First-principles data

## Cu2InGaS4 in I-4
r2SCAN+rVV10 results
theoretical density: 4.65 g/cm3
decomposition energy ΔE_d (compound minus competing phases): 4 meV/atom
cohesive energy E_c: 3.95 eV/atom

## pyrochlore In2O7Ru2
r2SCAN meta-GGA results
formation energy from the elements: -1.44 eV/atom

## Th2Mn2Co15 in R-3m
r2SCAN meta-GGA results
theoretical density: 9.66 g/cm3
decomposition energy ΔE_d (compound minus competing phases): 6 meV/atom
cohesive energy E_c: 4.79 eV/atom
DOS at the Fermi level: 0.68 per eV per atom

## Ca2In in Pnma, (100) surface
r2SCAN meta-GGA results
surface formation energy: 0.63 J/m^2

## LuO8P2Y in I-4m2, #119
r2SCAN meta-GGA results
atomic volume: 11.7 Å³/atom

## Au2InRh(106) surface in P4/mmm, #123
r2SCAN meta-GGA results
surface formation energy: 1.03 J/m^2

## palmierite-type O8Pb3V2(10-11) surface
r2SCAN+rVV10 results
remark: perhaps lowered by a distortion
surface formation energy: 0.46 J/m^2

## BaLi2Te2(116) surface in I4/mmm, #139
r2SCAN meta-GGA results
surface formation energy: 0.40 J/m^2

## Mn3(AsO4)2 in P21/c
r2SCAN+U results
calculated band-gap energy: 2.15 eV

## H4Na2O7Te2 in P-1, #2
r2SCAN+rVV10 results
modulus of rigidity: 17 GPa
modulus of elasticity: 41 GPa

## CdGaSSb(11-20) surface in R3m, #160
r2SCAN meta-GGA results
surface formation energy: 0.44 J/m^2

## Br3CaLi in P21/m, #11
HSE06 hybrid DFT results
calculated smallest direct band-gap energy E_g,dir: 5.97 eV
calculated band gap with SOC: 5.84 eV

## C6F8 in P21/c, #14
r2SCAN+D4 results
crystal lattice energy: 58.8 kJ/mol

## Co4ZnSi3 in R3
r2SCAN+DMFT at 600 K with a fixed double counting results
spectral weight on magnetic ions normalised to the total at the poorer edge of the DMFT energy gap, assigned 0 if there is no gap or a broad band sets it: 0.00 %
DMFT average long-lived local moment per Co atom: 0.21 μB

## Al5Ni in I4/mcm, #140
r2SCAN+DMFT at 600 K with a fixed double counting, paramagnetic results
paramagnetic DMFT band gap: 0.0 eV
m*/m_band (DMFT): 1.03
DMFT electronic specific heat coefficient per formula unit: 2.7 mJ/(mol K²)
highest DMFT-calculated instantaneous local moment along the quantization axis: 0.94 μB
maximum single-axis long-lived local moment of the paramagnetic phase from DMFT: 0.00 μB

## CoFe3Ga in Cm, #8
the RPA on formation and cohesion (on r2SCAN's orbitals) results
cohesive energy in the random-phase approximation: 4.03 eV/atom

## B4S7Sr(110) surface in Pmn21, #31
r2SCAN meta-GGA results
surface formation energy: 0.47 J/m^2

## S2Sc4Te in Cmcm, #63
r2SCAN meta-GGA results
net magnetization: 0.00 μ_B/atom

## As2CaCd2(10-11) surface in P-3m1, #164
r2SCAN+rVV10 results
E_vac − E_VBM: 4.13 eV

## P4V in C2/c, #15
r2SCAN meta-GGA results
net magnetization: 0.00 μ_B/atom

## Al2Ga2Mn3 in Cmmm, #65, double counting: fixed, bands: r2scan, kelvin: 600
r2SCAN+DMFT at 600 K with a fixed double counting, paramagnetic results
paramagnetic DMFT band gap: 0.0 eV
long-lived local magnetic moment (DMFT): 2.53 μB
DMFT local moment μ_loc (instantaneous): 2.961 μB

## perovskite CaCsH3
r2SCANh results
net magnetization: 0.00 μ_B/atom

## CuFeO6Pr2 in P21/c, #14
r2SCAN+U results
bulk elastic modulus: 168 GPa

## Ba3FeO7Sb(101) surface in I4mm, #107
r2SCAN+U results
surface formation energy: 0.97 J/m^2